First-principles data

rev-vdW-DF2 run on Ga4SSe3Te2 in R3m finished: ΔEf = -0.36 eV per atom
HSE06 run on CuLaLiPd in R3m, rhombohedral finished: ΔEf = -0.47 eV per atom
SevenNet-l3i5 (machine-learned potential) run on AuGa₄Pt₃Sr₂ in P4̄m2, tetragonal finished: ΔEf = -0.80 eV per atom
SCAN run on Au₂Ni in Cmmm, orthorhombic, Amm2 order finished: ΔEf = 0.09 eV per atom
HSE06 run on S₃SeSn₂Te₂W in Cm, monoclinic (remark: doubtful: it includes the strain energy of another functional's geometry) finished: ΔEf = -0.18 eV per atom
HSE06 run on Al₃As₂P in P3̄m1, trigonal finished: ΔEf = -0.31 eV per atom
SevenNet-l3i5 (machine-learned potential) run on Heusler AlCo₂Ta finished: ΔEf = -0.50 eV per atom
r2SCAN run on Sc4AuAg2Cd in R-3m finished: ΔEf = -0.46 eV per atom
r2SCAN run on Co₂Cu₅ in R3̄m, rhombohedral finished: ΔEf = 0.03 eV per atom
r2SCAN run on MgS in P3m1 finished: ΔEf = -1.66 eV per atom [measured: MgS (Fm-3m): formation enthalpy = -351.6 kJ/mol, or -1.822 eV/atom (298 K)]
SCAN run on Al₂BiLaO₆ in P4/mmm, tetragonal (remark: doubtful: it includes the strain energy of another functional's geometry) finished: ΔEf = -2.97 eV per atom
RPA@r²SCAN run on AuZn₅ in Cmmm, orthorhombic finished: ΔEf = -0.09 eV per atom
PET-OMat-S (machine-learned potential) run on Ir₄Ru₅ in I4/mmm, tetragonal finished: ΔEf = 0.04 eV per atom
rSCAN run on ordered Sn₀.₂₅Si₀.₂₅Ge₀.₅ in Pmc2₁, orthorhombic (remark: doubtful: it includes the strain energy of another functional's geometry) finished: ΔEf = 0.07 eV per atom
r2SCAN run on GeNbV₂ in Ama2, orthorhombic finished: ΔEf = -0.32 eV per atom
OFR2 run on AgTa in Pm3̄m, cubic finished: ΔEf = 0.62 eV per atom
LDA run on Pd₆Si in P4/mmm, tetragonal finished: ΔEf = -0.35 eV per atom
HSE06 run on HfO₆PbSr₂ in R3, rhombohedral (remark: doubtful: it includes the strain energy of another functional's geometry) finished: ΔEf = -2.57 eV per atom
RPA@r²SCAN run on MgTi2B6 in P6/mmm finished: ΔEf = -0.71 eV per atom
TPSS run on ScTiTaO6 in P-31c finished: ΔEf = -3.11 eV per atom
r2SCAN run on TiAu4 in I4/m finished: ΔEf = -0.31 eV per atom
HSE06+D3(BJ) run on C17H15NO4 in P1 (remark: doubtful: it includes the strain energy of another functional's geometry) finished: ΔEf = -0.12 eV per atom
r2SCAN run on Ca4Pd4AlCd in Pmmm finished: ΔEf = -0.72 eV per atom
rVV10 run on C₈H₆ClN in P1̄, triclinic finished: ΔEf = -0.08 eV per atom